| Compound | Symmetry | Theory | Remark | Result |
|---|---|---|---|---|
| SrCeV2O8 | #119 | r2SCAN with spin–orbit coupling | - | bandgap (r2SCAN, SOC included) 1.68 eV |
| Li2BaGeTe3S | #8 | r2SCAN+rVV10 shifted to the HSE06 gap | - | refractive index n_c at 589 nm 2.67; index of refraction for 589 nm light polarized perpendicular to the bc-plane 2.77; refractive index along the b axis at 589 nm 2.92 |
| SrYCuSe3 | #63 | DFT-r2SCAN | elastically unstable | C44 -0.9 GPa; C55 31.3 GPa; C66 40.0 GPa |
| KB5O7(OH)2 | P21/c | DFT-r2SCAN | - | occupation n_2p per O atom 4.9; oxygen 2p band centre (filled states only, valence band top at zero) -2.88 eV |
| Lu5Ru2O12 | #12 | DFT-r2SCAN | - | total magnetic moment per atom 0.0 μ_B/atom |
| TbTl3 | #221 | DFT-r2SCAN | - | volume-specific absorption cross-section σ_abs/V of a small sphere in H₂O (400–700 nm) 16 μm²/μm³; volume-specific absorption cross-section σ_abs/V of a small sphere in H₂O (700–1350 nm) 2.9 μm²/μm³ |
| RbSbTe2 | #166 | r2SCAN+rVV10 | - | minimum Sb–Te interatomic distance 3.09 Å; minimum Rb–Te interatomic distance 3.63 Å |
| CsLaNiBr6 | #149 | r2SCAN+U+rVV10 | - | hole effective mass m_h* in the (001) plane 6.3 m_0; m_h* along c 12 m_0 |
| Ho3Si3O10F | #14 | DFT-r2SCAN | - | effective mass m_n* for electrons 13° away from [101] 0.49 m_0; electron m* (∥ b) 0.50 m_0; effective mass m_n* for electrons 18° away from [10−1] 0.55 m_0 |
| ordered Ba0.25Ca0.75Mg2 | #160 | DFT-r2SCAN | - | smallest magnesium–magnesium separation d_min 3.11 Å; minimum Ca–Mg interatomic distance 3.61 Å; minimum Ba–Mg interatomic distance 3.71 Å |
| Ra3SiO5 | I4/mcm | DFT-r2SCAN | - | hole effective mass m_h* in the (001) plane 0.81 m_0; m_h* along c 39 m_0 |
| Co4Ni8Pt | C2/m | DFT-r2SCAN | - | E_f 0.0 eV/atom |